First-principles data

ThCrBaN₄ [P2₁/m] by DFT (r2SCAN) -> modulus of rigidity 24.8 GPa, elastic modulus (E) 67.0 GPa, negative ratio of transverse to axial strain 0.35, mass per unit volume 6.65 g/cm3, K 71.8 GPa, universal elastic anisotropy (AU) 3.5
SnZn₃Au₄La₂ [P4̄m2] by DFT (r2SCAN) -> modulus of rigidity 21.1 GPa, elastic modulus (E) 58.9 GPa, negative ratio of transverse to axial strain 0.40, mass per unit volume 10.7 g/cm3, K 93.6 GPa, universal elastic anisotropy (AU) 1.4
trigonal Rb₂GeF₆ by DFT (r2SCAN) -> modulus of rigidity 15.4 GPa, elastic modulus (E) 39.5 GPa, negative ratio of transverse to axial strain 0.28, mass per unit volume 4.23 g/cm3, K 29.7 GPa, universal elastic anisotropy (AU) 0.58
Al₂Ta₂Ti₅ [C2/m] by DFT (r2SCAN) -> modulus of rigidity 51.9 GPa, elastic modulus (E) 137 GPa, negative ratio of transverse to axial strain 0.32, mass per unit volume 7.10 g/cm3, K 129 GPa, universal elastic anisotropy (AU) 2.9
TaNb10 [C2/m] by DFT (r2SCAN) -> modulus of rigidity 27.7 GPa, elastic modulus (E) 79.1 GPa, negative ratio of transverse to axial strain 0.43, mass per unit volume 9.30 g/cm3, K 177 GPa, universal elastic anisotropy (AU) 2.4
Zn₅Pt₂Ca [Immm] by DFT (r2SCAN) -> modulus of rigidity 24.0 GPa, elastic modulus (E) 65.0 GPa, negative ratio of transverse to axial strain 0.36, mass per unit volume 8.91 g/cm3, K 72.9 GPa, universal elastic anisotropy (AU) 0.42
ZrPdCuGa [F-43m] by DFT (r2SCAN) -> modulus of rigidity 26.8 GPa, elastic modulus (E) 75.8 GPa, negative ratio of transverse to axial strain 0.42, mass per unit volume 8.76 g/cm3, K 152 GPa, universal elastic anisotropy (AU) 3.3
HgK₂GeSe₄ [I4̄2m] by r2SCAN+rVV10 -> modulus of rigidity 14.4 GPa, elastic modulus (E) 36.7 GPa, negative ratio of transverse to axial strain 0.27, mass per unit volume 5.12 g/cm3, K 26.4 GPa, universal elastic anisotropy (AU) 0.69
half-Heusler RuTaSb by DFT (r2SCAN) -> modulus of rigidity 77.9 GPa, elastic modulus (E) 206 GPa, negative ratio of transverse to axial strain 0.32, mass per unit volume 11.5 g/cm3, K 192 GPa, universal elastic anisotropy (AU) 0.00
PtC10N2H8Cl2F2 [P-1] by r2SCAN+rVV10 -> modulus of rigidity 6.0 GPa, elastic modulus (E) 15.7 GPa, negative ratio of transverse to axial strain 0.32, mass per unit volume 2.68 g/cm3, K 12.9 GPa, universal elastic anisotropy (AU) 2.1
AuRh₃Sc₄ [Pmmm] by DFT (r2SCAN) -> modulus of rigidity 39.7 GPa, elastic modulus (E) 109 GPa, negative ratio of transverse to axial strain 0.37, mass per unit volume 8.23 g/cm3, K 140 GPa, universal elastic anisotropy (AU) 1.8
ScAuSr₂O₆ [Fm3̄m] by DFT (r2SCAN) -> modulus of rigidity 89.9 GPa, elastic modulus (E) 227 GPa, negative ratio of transverse to axial strain 0.26, mass per unit volume 6.59 g/cm3, K 158 GPa, universal elastic anisotropy (AU) 0.23
Sm₂O₂Te [I4/mmm] by DFT (r2SCAN) -> modulus of rigidity 40.9 GPa, elastic modulus (E) 105 GPa, negative ratio of transverse to axial strain 0.29, mass per unit volume 7.49 g/cm3, K 81.1 GPa, universal elastic anisotropy (AU) 1.3
W₄VNb [P4/mmm] by DFT (r2SCAN) -> modulus of rigidity 120 GPa, elastic modulus (E) 313 GPa, negative ratio of transverse to axial strain 0.31, mass per unit volume 15.5 g/cm3, K 274 GPa, universal elastic anisotropy (AU) 0.16
GaCu₂Te₂Se [Cc] by r2SCAN+rVV10 -> modulus of rigidity 20.9 GPa, elastic modulus (E) 56.7 GPa, negative ratio of transverse to axial strain 0.35, mass per unit volume 6.06 g/cm3, K 64.6 GPa, universal elastic anisotropy (AU) 0.99
GaMnV [I4mm] by DFT (r2SCAN) -> modulus of rigidity 77.1 GPa, elastic modulus (E) 186 GPa, negative ratio of transverse to axial strain 0.20, mass per unit volume 6.87 g/cm3, K 104 GPa, universal elastic anisotropy (AU) 0.87